Within r2SCAN+rVV10, the (02-21) surface of rhombohedral KBe6I13 (#148) is found to have an adsorption energy of CO by the try's functional of -0.80 eV and a length of the adsorbed CO's bond of 1.127 Å.

Within r2SCAN+rVV10, the (0 0 1) surface of orthorhombic Sr3BeO4 (#62) is found to have an ionization energy of 4.52 eV.

Within r2SCAN+rVV10, the (0 0 1) surface of tetragonal Cs4Li2MgHfAs4 (#121) is found to have a semilocal ionisation energy of 1.48 eV and a semilocal electron affinity of 0.16 eV.

The (0 1 1) surface of orthorhombic Sc6Hf2Zr (#38) was studied in DFT (PBEsol), where its surface energy equals 1.47 J/m².